- CO2 adsorbed on F-precovered Rh(111) with 11.9 F atoms per nm², simulation cell of 1.01 nm² in the surface plane: optB88-vdW//rev-vdW-DF2 (remark: the same calculation in rev-vdW-DF2 missed its lab check on clean surfaces) surface binding energy of the adsorbate, Eb (negative if bound) -0.45 eV
- AlMe3 adsorbed on Si(111) with one H on each top Si atom, non-dissociative adsorption, θ = 0.87 nm⁻²: RPBE-D3//r2SCAN+rVV10 (remark: not checked against measurements; counts from the monomer, though the vapour can be largely dimers) adsorption energy, negative when adsorption is favourable -0.41 eV
- adsorbed CH3NH2 on Cu(111): optB88-vdW//rev-vdW-DF2 (remark: the same calculation in rev-vdW-DF2 missed its lab check) surface binding energy of the adsorbate, Eb (negative if bound) -0.86 eV, formation energy referenced to gas-phase CH4, NH3 and H2 0.17 eV
- adsorbed SiH2I2 on Si-terminated Mo3Si(110): rev-vdW-DF2 (remark: this method missed its lab check; some starts fell apart, so it may be short-lived) surface binding energy of the adsorbate, Eb (negative if bound) -1.87 eV, formation energy referenced to gas-phase HI, SiH4 and H2 -3.21 eV
- benzotriazole adsorbed on bare C54-TiSi2(001), non-dissociative adsorption, θ = 0.64 nm⁻²: optB88-vdW (remark: not checked against measurements; the thin slab distorts; the surface is metastable, as it has a lower form) adsorption energy, negative when adsorption is favourable -2.28 eV
- SiH3OC(CH3)(CHC(CH3)(O)) adsorbed on Co/Si-terminated CoSi2(110): rev-vdW-DF2 (remark: this method missed its lab check; a lower, chelated state may have been missed; some starts fell apart, so it may be short-lived) surface binding energy of the adsorbate, Eb (negative if bound) -1.84 eV, formation energy (gas-phase reference states: CH4, H2O, SiH4, H2) 3.30 eV
- trimethylindium molecule adsorbed on the bare (100) surface of TiN, non-dissociative adsorption, θ = 0.86 nm⁻²: RPA@PBEsol//r2SCAN+rVV10 (remark: not checked against measurements) adsorption energy, negative when adsorption is favourable -1.19 eV
- EtSH adsorbed on bare monoclinic HfO2(-111), non-dissociative adsorption, θ = 0.76 nm⁻²: r2SCAN+rVV10 (remark: not checked against measurements; at best metastable, as a reacted form is lower in r2SCAN+rVV10) adsorption energy, negative when adsorption is favourable -1.18 eV
- RhH(PF3)4 on Al/Rh-terminated RhAl(110) with 1.7 preadsorbed CH3CH(CH2)CH3 per nm², simulation cell of 1.77 nm² in the surface plane: r2SCAN+rVV10//rev-vdW-DF2 (remark: the same calculation in rev-vdW-DF2 missed its lab check on clean surfaces) surface binding energy of the adsorbate, Eb (negative if bound) -0.89 eV, adsorption energy penalty vs. the clean surface (positive = weaker binding) -0.17 eV
- MoF6 adsorbed on Mo(110) precovered with 23.2 B per nm², 1.12 nm² cell: rev-vdW-DF2 (remark: this method missed its lab check on clean surfaces) surface binding energy of the adsorbate, Eb (negative if bound) -0.39 eV
- NF3 on a fluorinated rutile TiO2(110) slab with 5.2 terminal and 5.2 bridging F per square nanometre, non-dissociative adsorption, θ = 0.87 nm⁻²: r2SCAN+rVV10 (remark: not checked against measurements; depends on the slab's thickness; the surface is metastable, as it has a lower form) adsorption energy, negative when adsorption is favourable -0.22 eV
- AlCl3 on clean α-Al2O3(0001), non-dissociative adsorption, θ = 0.73 nm⁻²: RPA@PBEsol//r2SCAN+rVV10 (remark: not checked against measurements; counts from the monomer, though the vapour can be largely dimers) adsorption energy, negative when adsorption is favourable -5.31 eV
- OH adsorbate on bixbyite Y2O3(111) bearing 3.1 bridging F per nm² from fluorination, non-dissociative adsorption, θ = 0.52 nm⁻²: r2SCAN+rVV10 (remark: not checked against measurements; the gap nearly closes, so it's sensitive to the cell and method; a bond of the surface opens) adsorption energy, negative when adsorption is favourable -1.97 eV
- atomic F adsorbed on bare α-quartz SiO2(0001), closed by siloxane bridges, 0.70 adsorbates per nm²: rev-vdW-DF2//r2SCAN+rVV10 (remark: not checked against measurements; a bond of the surface opens) adsorption energy, negative when adsorption is favourable -2.29 eV, ΔE_ads relative to ½ F2(g) -1.11 eV
- adsorption of NH2 on bare hexagonal La2O3(0001), non-dissociative adsorption, θ = 0.83 nm⁻²: RPBE-D3//r2SCAN+rVV10 (remark: not checked against measurements) adsorption energy, negative when adsorption is favourable -0.62 eV
- TaF5 adsorption complex on clean Co(0001), non-dissociative adsorption, θ = 1.19 nm⁻²: vdW-DF2 (remark: the same calculation in r2SCAN+rVV10 missed its lab check; counts from the monomer, though the vapour can be largely dimers) adsorption energy, negative when adsorption is favourable -0.40 eV
- atomic hydrogen on clean p(2×2)-reconstructed Ge(100) with asymmetric dimers, 0.78 adsorbates per nm²: r2SCAN+rVV10 (remark: this method missed its lab check) adsorption energy, negative when adsorption is favourable -2.77 eV, ΔE_ads relative to ½ H2(g) -0.44 eV
- C2H2 adsorbed on the Si-terminated (112) surface of tetragonal WSi2: RPBE//rev-vdW-DF2 (remark: the same calculation in rev-vdW-DF2 missed its lab check) surface binding energy of the adsorbate, Eb (negative if bound) -1.59 eV, E_form using CH4 gas and H2 gas as references 2.95 eV
- N2H4 on Ir(111) precovered with 0.25 ML O in fcc sites, (2×2) cell, non-dissociative adsorption, θ = 0.98 nm⁻²: rev-vdW-DF2 (remark: not checked against measurements) adsorption energy, negative when adsorption is favourable -1.82 eV
- SiBr3I adsorbed on Si-terminated NbSi2(10-12): optB88-vdW//rev-vdW-DF2 (remark: the same calculation in rev-vdW-DF2 missed its lab check) surface binding energy of the adsorbate, Eb (negative if bound) -0.74 eV, formation energy (gas-phase reference states: HBr, SiH4, HI, H2) -3.74 eV
- H2S on fluorinated m-ZrO2(-111), surface F density 18.0 × 10¹⁴ cm⁻², non-dissociative adsorption, θ = 0.75 nm⁻²: rev-vdW-DF2//r2SCAN+rVV10 (remark: not checked against measurements; the surface is metastable, as it has a lower form; a bond of the surface opens) adsorption energy, negative when adsorption is favourable -0.54 eV
- atomic N adsorbed on hydroxylated β-Ga2O3(010), with 5.8 terminal OH and 5.8 bridging OH per nm², coverage 0.73 per nm²: HSE06-D3//r2SCAN+rVV10 (remark: not checked against measurements; at best metastable, as a reacted form is lower in r2SCAN+rVV10; a bond of the surface opens) adsorption energy, negative when adsorption is favourable -1.21 eV, ΔE_ads relative to ½ N2(g) 3.70 eV
- HF adsorbed on Ru(0001) precovered with 1 ML H in fcc hollows, non-dissociative adsorption, θ = 0.99 nm⁻²: rev-vdW-DF2 (remark: not checked against measurements) adsorption energy, negative when adsorption is favourable -0.13 eV
- Mo(CO)6 adsorbed on clean cubic TaN(100) (distorted), non-dissociative adsorption, θ = 0.65 nm⁻²: r2SCAN+rVV10 (remark: this method missed its lab check; a lower magnetic state wasn't used; the thin slab distorts; the surface is metastable, as it has a lower form) adsorption energy, negative when adsorption is favourable -3.48 eV
- adsorbed SiF2 on Si-terminated Mo5Si3(110): RPBE//rev-vdW-DF2 (remark: the same calculation in rev-vdW-DF2 missed its lab check) surface binding energy of the adsorbate, Eb (negative if bound) -1.75 eV, formation energy referenced to gas-phase HF, SiH4 and H2 -2.64 eV
- adsorbed CF2 on clean Cu2O(111), non-dissociative adsorption, θ = 0.81 nm⁻²: RPBE-D3//r2SCAN+rVV10 (remark: not checked against measurements; at best metastable, as a reacted form is lower in r2SCAN+rVV10) adsorption energy, negative when adsorption is favourable -1.63 eV
- cyclo[CH2CH2CH2CHCH] adsorbed on Si/Ti-terminated Ti5Si3(0001): rev-vdW-DF2 (remark: this method missed its lab check; the program warned about an electronic state) surface binding energy of the adsorbate, Eb (negative if bound) -1.99 eV, E_form using CH4 gas and H2 gas as references 2.82 eV
- CH3I on the Al/Ir-terminated (110) surface of IrAl: r2SCAN+rVV10//rev-vdW-DF2 (remark: the same calculation in rev-vdW-DF2 missed its lab check) surface binding energy of the adsorbate, Eb (negative if bound) -1.08 eV, formation energy referenced to gas-phase CH4, HI and H2 -0.35 eV
- HF adsorption complex on clean Ni(100), non-dissociative adsorption, θ = 1.04 nm⁻²: vdW-DF2 (remark: the same calculation in r2SCAN+rVV10 missed its lab check) adsorption energy, negative when adsorption is favourable -0.16 eV
- CF2 adsorbed on a free monolayer of h-BN, coverage 0.74 per nm², intact: rev-vdW-DF2//r2SCAN+rVV10 (remark: not checked against measurements) adsorption energy, negative when adsorption is favourable -0.17 eV
- aniline adsorbed on bare RuO2(110), coverage 0.85 per nm², intact: rev-vdW-DF2 (remark: the same calculation in r2SCAN+rVV10 missed its lab check) adsorption energy, negative when adsorption is favourable -2.34 eV
- EtOH adsorbed on β-Si3N4(0001) with 6.0 NH2 and 6.0 NH per nm², non-dissociative adsorption, θ = 0.67 nm⁻²: ωB97M-V//r2SCAN+rVV10 (remark: not checked against measurements) adsorption energy, negative when adsorption is favourable -0.54 eV